First-principles data

- KCaBr3 (Cmcm), -0.75% biaxial strain in the (001) plane: DFT-HSE06 volume 32.8 Å³ per atom
- Pb₃GeSSe₃ (Cm): PET-MAD-S 1.6 (machine-learned potential) lowest optical phonon at the zone centre (negative if imaginary) -35.83 cm⁻¹